Calculated properties

Q: What does optB86b-vdW give for LiCuHgPbTe4 (I-4, no. 82) (remark: doubtful: it includes the strain energy of another functional's geometry)?
A: The formation energy referenced to the I-42m phases of Cu2HgPbTe4 and Li2HgPbTe4 is -1.592 meV atom⁻¹.